DFT results

ordered SrGa0.5Al3.5 [P-4m2], neutral Al antisite on the Ga site, 40-atom host supercell by r²SCAN+SOC => density of states within about 0.4 eV of the Fermi level 0.238 states/eV per atom
Zr5Sn3C [P6_3/mcm], In incorporated on the Sn sublattice, 1 of 12 replaced by HSEsol => density of states within about 0.4 eV of the Fermi level 0.449 states/eV per atom